Calculated properties

Task: estimate the r2SCAN result for Bi₂Pd₇Se₂ (space group C2/m).
Answer: average Bader volume of Pd 17.5 Å3, average Bader volume of Bi 23.7 Å3 and average Bader volume of Se 20.3 Å3

Q: What does r²SCAN+U give for Mo₂CoSb₂O₁₀ (space group C2/c)?
A: The average Bader volume of Co is 9.1 Å3, the average Bader volume of Mo is 8.9 Å3, the average Bader volume of Sb is 20.8 Å3 and the average Bader volume of O is 13.3 Å3.

Task: estimate the r²SCAN+rVV10 result for alpha-ZrNI (space group Pmmn).
Answer: average Bader volume of Zr 12.1 Å3, average Bader volume of N 15.4 Å3 and average Bader volume of I 45.2 Å3

Task: estimate the r²SCAN+rVV10 result for HfScBa₂Se₆ (space group Fm3̄m).
Answer: average Bader volume of Ba 29.2 Å3, average Bader volume of Sc 10.0 Å3, average Bader volume of Hf 12.5 Å3 and average Bader volume of Se 33.4 Å3

Q: What does r2SCAN give for BaCu3F9 (space group Amm2)?
A: The average Bader volume of Ba is 27.5 Å3, the average Bader volume of Cu is 8.1 Å3 and the average Bader volume of F is 14.0 Å3.

Task: estimate the r²SCAN+rVV10 result for AlCrSe3 (space group P21/m).
Answer: average Bader volume of Al 6.4 Å3, average Bader volume of Cr 10.8 Å3 and average Bader volume of Se 33.3 Å3

Task: estimate the r2SCAN result for ZnCu₄La₅ (space group P4/mmm).
Answer: average Bader volume of La 24.4 Å3, average Bader volume of Cu 24.6 Å3 and average Bader volume of Zn 26.4 Å3

Task: estimate the r2SCAN result for Sn₂Zn₂Ba₃ (space group C2/m).
Answer: average Bader volume of Ba 31.6 Å3, average Bader volume of Zn 29.0 Å3 and average Bader volume of Sn 46.5 Å3

Task: estimate the r²SCAN+rVV10 result for C₉H₉NO₅S (space group P1̄).
Answer: average Bader volume of C 9.9 Å3, average Bader volume of H 4.5 Å3, average Bader volume of O 17.0 Å3, average Bader volume of N 12.6 Å3 and average Bader volume of S 3.9 Å3

Task: estimate the r2SCAN result for Y3Pd3Ga (space group C2/m).
Answer: average Bader volume of Y 16.4 Å3, average Bader volume of Pd 27.1 Å3 and average Bader volume of Ga 19.1 Å3

Q: What does r2SCAN give for GaPdCa (space group Pnma)?
A: The average Bader volume of Ca is 13.8 Å3, the average Bader volume of Pd is 26.4 Å3 and the average Bader volume of Ga is 20.0 Å3.

Q: What does r²SCAN+rVV10 give for P₄O₆S₄ (space group I4̄c2)?
A: The average Bader volume of P is 5.1 Å3, the average Bader volume of O is 15.3 Å3 and the average Bader volume of S is 37.4 Å3.

Task: estimate the r2SCAN result for IrVGe (space group P6̄m2).
Answer: average Bader volume of V 10.1 Å3, average Bader volume of Ir 19.1 Å3 and average Bader volume of Ge 14.1 Å3

Q: What does r2SCAN give for Sc3Ni2PdSn3 (space group P-62m)?
A: The average Bader volume of Sc is 11.5 Å3, the average Bader volume of Ni is 19.9 Å3, the average Bader volume of Pd is 20.2 Å3 and the average Bader volume of Sn is 23.5 Å3.

Task: estimate the r2SCAN result for ScIr3B3 (space group P63/m).
Answer: average Bader volume of Sc 8.9 Å3, average Bader volume of Ir 18.8 Å3 and average Bader volume of B 6.6 Å3

Q: What does r2SCAN give for Au₄Cu₃Pd (space group P4/mmm)?
A: The average Bader volume of Pd is 15.2 Å3, the average Bader volume of Cu is 10.9 Å3 and the average Bader volume of Au is 17.9 Å3.

Q: What does r2SCAN give for ZrNb2Ga2 (space group P4/mbm)?
A: The average Bader volume of Zr is 16.0 Å3, the average Bader volume of Nb is 17.9 Å3 and the average Bader volume of Ga is 18.1 Å3.

Q: What does r2SCAN give for Ca₅Ba₃ (space group R3̄m)?
A: The average Bader volume of Ba is 54.7 Å3 and the average Bader volume of Ca is 47.3 Å3.

Task: estimate the r2SCAN result for Zn₁₆AgCa₂ (space group R3m).
Answer: average Bader volume of Ca 13.9 Å3, average Bader volume of Ag 19.3 Å3 and average Bader volume of Zn 16.0 Å3

Task: estimate the r²SCAN+rVV10 result for Cs2LaTa6O3Br15 (space group P-31c).
Answer: average Bader volume of Cs 37.1 Å3, average Bader volume of La 21.3 Å3, average Bader volume of Ta 14.0 Å3, average Bader volume of O 13.3 Å3 and average Bader volume of Br 32.1 Å3

Q: What does r2SCAN give for Mg4Au2In (space group R-3m)?
A: The average Bader volume of Mg is 7.0 Å3, the average Bader volume of Au is 42.7 Å3 and the average Bader volume of In is 28.1 Å3.

Task: estimate the r2SCAN result for In₁₆Mg₁₃ (space group I4̄3m).
Answer: average Bader volume of Mg 9.5 Å3 and average Bader volume of In 35.4 Å3

Task: estimate the r²SCAN+U result for Ti₂VO₇P (space group P1).
Answer: average Bader volume of Ti 8.4 Å3, average Bader volume of V 10.7 Å3, average Bader volume of P 2.7 Å3 and average Bader volume of O 14.4 Å3

Task: estimate the r²SCAN+rVV10 result for Th₂YCs₃S₆ (space group C2/m).
Answer: average Bader volume of Cs 35.4 Å3, average Bader volume of Y 15.5 Å3, average Bader volume of Th 22.4 Å3 and average Bader volume of S 31.3 Å3

Task: estimate the r2SCAN result for RuTeSe (space group P2₁3).
Answer: average Bader volume of Ru 16.7 Å3, average Bader volume of Te 22.8 Å3 and average Bader volume of Se 20.5 Å3

Q: What does r²SCAN+rVV10 give for IrCa₂B (space group R3m)?
A: The average Bader volume of Ca is 18.6 Å3, the average Bader volume of Ir is 29.4 Å3 and the average Bader volume of B is 11.2 Å3.

Task: estimate the r²SCAN+rVV10 result for C₂₆H₂₂Br₂N₂O₂ (space group P1̄).
Answer: average Bader volume of C 10.0 Å3, average Bader volume of H 5.6 Å3, average Bader volume of O 14.9 Å3, average Bader volume of N 10.8 Å3 and average Bader volume of Br 43.5 Å3

Q: What does r²SCAN+rVV10 give for RbAuPaSe3 (space group Cmcm)?
A: The average Bader volume of Rb is 27.2 Å3, the average Bader volume of Au is 24.0 Å3, the average Bader volume of Pa is 20.9 Å3 and the average Bader volume of Se is 32.8 Å3.

Task: estimate the r2SCAN result for PdSc₂Ge₂ (space group C2/m).
Answer: average Bader volume of Sc 11.9 Å3, average Bader volume of Pd 21.0 Å3 and average Bader volume of Ge 23.0 Å3

Task: estimate the r2SCAN result for V5CoIr4 (space group P4/mmm).
Answer: average Bader volume of V 9.3 Å3, average Bader volume of Co 13.6 Å3 and average Bader volume of Ir 18.4 Å3

Task: estimate the r2SCAN result for Rh₄Sr₃As₄ (space group Pmmm).
Answer: average Bader volume of Sr 17.7 Å3, average Bader volume of Rh 21.7 Å3 and average Bader volume of As 22.1 Å3

Task: estimate the r²SCAN+rVV10 result for Y₄Se₅S (space group C2/m).
Answer: average Bader volume of Y 15.2 Å3, average Bader volume of Se 37.4 Å3 and average Bader volume of S 29.7 Å3